Simulation summary

formula  symmetry  theory  calculated E_gap [eV]  measured
monoclinic TlHCO₂  C2/c  HSE  3.96  -
monoclinic BBr₆Cs₂I  C2/c  HSE  3.57  -
tetragonal GaGeO₆Sb  P4₂nm  HSE  3.35  -
rhombohedral Cl₃HOTl₄  R3m  vdW-DF-cx  1.57  -
tetragonal HLiO  P4/nmm  HSE06+D3  6.29  -
trigonal O₆PbSiTe  P312  r²SCAN  3.00  -
monoclinic Ag₂BaCeO₄  C2/m  DD-r2SCANH with spin-orbit coupling  3.93  -
trigonal Ba₂K₂Pt  P3̄m1  r²SCAN  0.00  -
Na3H(OH)2  C2  GW (G0W0 from r2SCAN)  7.67  -
tetragonal CuNaO  I4/mmm  HSE  2.68  -
rhombohedral ordered Hf₀.₅Zr₀.₅N  R3̄m  r²SCAN  0.00  -
trigonal Be₆F₃₀GeK₈Li₆  P3  HSE  8.35  -
tetragonal Se₂Sn  P4₂/nmc  HSE  1.14  Se2Sn (P-3m1): band gap = 1.02 eV
orthorhombic ordered Hg₀.₂Zn₀.₈Te  Imm2  HSE  1.64  -
orthorhombic O₇Pb₂Ta₂  Ima2  DD-r2SCANH with spin-orbit coupling  3.81  -
monoclinic AuNaO₈S₂  P2₁/c  HSE  3.52  -